Simulation summary

Q: What does PBEsol give for Ti₂Co₄CuRh [P4/mmm] (at 10 GPa)?
A: The ΔV/V0 is -3.984 %.

Q: What does r²SCAN give for Pt3Pd2Cu [P-3m1] (at 9 GPa)?
A: The ΔV/V0 is -3.590 %.

Task: estimate the r²SCAN result for Ti₃MoCu₃ [R3m] (at 4.5 GPa).
Answer: ΔV/V0 -3.040 %

Q: What does PBEsol give for Fe₃InSn₂ [P6/mmm] (at 4 GPa)?
A: The ΔV/V0 is -2.976 %.

Q: What does HSE06 give for antimony trioxide [P6₃mc] (at 4 GPa)?
A: The ΔV/V0 is -3.430 %.

Task: estimate the r²SCAN result for Pd₂CuSn [P4/mmm] (at 6 GPa).
Answer: ΔV/V0 -3.425 %

Q: What does HSE06 give for scheelite-type strontium molybdate [I4₁/a] (at 16 GPa)?
A: The ΔV/V0 is -14.88 %.

Q: What does HSE06+D3 give for C₃H₁₂GaN [R3m] (at 6 GPa)?
A: The ΔV/V0 is -24.08 %.